a parallel bilayer of GaS in AbbA AbbA stacking, under a vertical pressure of 1 GPa, sites lettered from the bottom, anions in capitals / r2SCAN+rVV10 (remark: not checked against measurements) / ΔH vs. AbbA BccB stacking (energy at zero pressure) 104.89 meV per unit cell / interlayer gap Δz between the interfacial atomic planes 3.618 Å